DFT results

r2SCAN+U predicts that TlV(SO4)2 (space group P-3) has an average atomic basin volume of thallium from Bader analysis of 30.4 Å³, an average atomic basin volume of vanadium from Bader analysis of 7.9 Å³, an average atomic basin volume of sulfur from Bader analysis of 3.5 Å³ and an average atomic basin volume of oxygen from Bader analysis of 15.1 Å³. r2SCAN gives Ta5P3 (space group Pnma, orthorhombic) an average atomic basin volume of tantalum from Bader analysis of 14.5 Å³ and an average atomic basin volume of phosphorus from Bader analysis of 17.2 Å³. r2SCAN gives Hf2NbRh5 (space group Pbam) an average atomic basin volume of hafnium from Bader analysis of 12.3 Å³, an average atomic basin volume of niobium from Bader analysis of 12.5 Å³ and an average atomic basin volume of rhodium from Bader analysis of 18.0 Å³. r2SCAN+rVV10 predicts that C14H18Br2N2S2 (space group P-1, triclinic) has an average atomic basin volume of carbon from Bader analysis of 8.8 Å³, an average atomic basin volume of hydrogen from Bader analysis of 7.1 Å³, an average atomic basin volume of nitrogen from Bader analysis of 15.6 Å³, an average atomic basin volume of sulfur from Bader analysis of 23.2 Å³ and an average atomic basin volume of bromine from Bader analysis of 33.0 Å³. r2SCAN+U predicts that Ni2P5O16 (space group P2/c) has an average atomic basin volume of nickel from Bader analysis of 7.1 Å³, an average atomic basin volume of phosphorus from Bader analysis of 2.8 Å³ and an average atomic basin volume of oxygen from Bader analysis of 15.2 Å³. r2SCAN predicts that VPt5P (space group P4/mmm, tetragonal) has an average atomic basin volume of vanadium from Bader analysis of 9.4 Å³, an average atomic basin volume of platinum from Bader analysis of 17.1 Å³ and an average atomic basin volume of phosphorus from Bader analysis of 10.9 Å³. r2SCAN gives CoRuZnGe (space group F-43m) an average atomic basin volume of cobalt from Bader analysis of 11.3 Å³, an average atomic basin volume of ruthenium from Bader analysis of 15.9 Å³, an average atomic basin volume of zinc from Bader analysis of 10.2 Å³ and an average atomic basin volume of germanium from Bader analysis of 12.8 Å³. r2SCAN predicts that LaScGaAl (space group F-43m, cubic) has an average atomic basin volume of lanthanum from Bader analysis of 23.5 Å³, an average atomic basin volume of scandium from Bader analysis of 13.8 Å³, an average atomic basin volume of gallium from Bader analysis of 27.1 Å³ and an average atomic basin volume of aluminum from Bader analysis of 28.0 Å³. r2SCAN+rVV10 gives Tl2Sc2US6 (space group C2/m, monoclinic) an average atomic basin volume of thallium from Bader analysis of 30.7 Å³, an average atomic basin volume of scandium from Bader analysis of 10.2 Å³, an average atomic basin volume of uranium from Bader analysis of 19.2 Å³ and an average atomic basin volume of sulfur from Bader analysis of 29.5 Å³. r2SCAN+rVV10 gives (NH4)2PO3F·H2O (space group P21/c) an average atomic basin volume of nitrogen from Bader analysis of 16.8 Å³, an average atomic basin volume of hydrogen from Bader analysis of 2.4 Å³, an average atomic basin volume of phosphorus from Bader analysis of 3.0 Å³, an average atomic basin volume of oxygen from Bader analysis of 18.5 Å³ and an average atomic basin volume of fluorine from Bader analysis of 16.5 Å³. r2SCAN gives Hf2ZrSi2 (space group P4/mbm, tetragonal) an average atomic basin volume of hafnium from Bader analysis of 15.9 Å³, an average atomic basin volume of zirconium from Bader analysis of 16.6 Å³ and an average atomic basin volume of silicon from Bader analysis of 21.3 Å³. r2SCAN predicts that BaRh4B4 (space group P42/n) has an average atomic basin volume of barium from Bader analysis of 21.5 Å³, an average atomic basin volume of rhodium from Bader analysis of 15.9 Å³ and an average atomic basin volume of boron from Bader analysis of 8.4 Å³. r2SCAN gives Pd9InBi2 (space group P4/mmm, tetragonal) an average atomic basin volume of palladium from Bader analysis of 16.6 Å³, an average atomic basin volume of indium from Bader analysis of 14.9 Å³ and an average atomic basin volume of bismuth from Bader analysis of 18.6 Å³. r2SCAN predicts that Zr3Pd4Ga4 (space group Immm, orthorhombic) has an average atomic basin volume of zirconium from Bader analysis of 14.7 Å³, an average atomic basin volume of palladium from Bader analysis of 20.0 Å³ and an average atomic basin volume of gallium from Bader analysis of 15.7 Å³. r2SCAN predicts that Y2Rh4Pt2B (space group I4/mmm) has an average atomic basin volume of yttrium from Bader analysis of 12.7 Å³, an average atomic basin volume of rhodium from Bader analysis of 17.1 Å³, an average atomic basin volume of platinum from Bader analysis of 19.6 Å³ and an average atomic basin volume of boron from Bader analysis of 6.0 Å³. r2SCAN+U gives K3Mn4F12 (space group Im-3m, cubic) an average atomic basin volume of potassium from Bader analysis of 17.9 Å³, an average atomic basin volume of manganese from Bader analysis of 9.1 Å³ and an average atomic basin volume of fluorine from Bader analysis of 14.8 Å³. r2SCAN gives Ti2RhPd5 (space group Pbam, orthorhombic) an average atomic basin volume of titanium from Bader analysis of 9.5 Å³, an average atomic basin volume of rhodium from Bader analysis of 16.4 Å³ and an average atomic basin volume of palladium from Bader analysis of 16.3 Å³. r2SCAN predicts that Sr2Cu3Ge (space group Fmmm) has an average atomic basin volume of strontium from Bader analysis of 19.7 Å³, an average atomic basin volume of copper from Bader analysis of 22.5 Å³ and an average atomic basin volume of germanium from Bader analysis of 29.1 Å³. r2SCAN predicts that Cr2PdC (space group R3m) has an average atomic basin volume of chromium from Bader analysis of 9.5 Å³, an average atomic basin volume of palladium from Bader analysis of 18.8 Å³ and an average atomic basin volume of carbon from Bader analysis of 10.1 Å³. r2SCAN gives Ta6CrMn5 (space group Cmmm, orthorhombic) an average atomic basin volume of tantalum from Bader analysis of 14.7 Å³, an average atomic basin volume of chromium from Bader analysis of 12.8 Å³ and an average atomic basin volume of manganese from Bader analysis of 13.8 Å³. r2SCAN+rVV10 gives C16H20N2O2 (space group P1, triclinic) an average atomic basin volume of carbon from Bader analysis of 8.8 Å³, an average atomic basin volume of hydrogen from Bader analysis of 6.6 Å³, an average atomic basin volume of oxygen from Bader analysis of 17.9 Å³ and an average atomic basin volume of nitrogen from Bader analysis of 10.5 Å³. r2SCAN predicts that MgPd6Al8 (space group R-3, rhombohedral) has an average atomic basin volume of magnesium from Bader analysis of 5.5 Å³, an average atomic basin volume of palladium from Bader analysis of 28.1 Å³ and an average atomic basin volume of aluminum from Bader analysis of 8.5 Å³. r2SCAN+rVV10 predicts that C5H6OS2 (space group P2_1/c, monoclinic) has an average atomic basin volume of carbon from Bader analysis of 9.3 Å³, an average atomic basin volume of hydrogen from Bader analysis of 6.1 Å³, an average atomic basin volume of oxygen from Bader analysis of 18.7 Å³ and an average atomic basin volume of sulfur from Bader analysis of 24.8 Å³. r2SCAN+U predicts that CdRhPuO6 (space group P-31c, trigonal) has an average atomic basin volume of cadmium from Bader analysis of 14.2 Å³, an average atomic basin volume of rhodium from Bader analysis of 11.3 Å³, an average atomic basin volume of plutonium from Bader analysis of 13.3 Å³ and an average atomic basin volume of oxygen from Bader analysis of 12.9 Å³.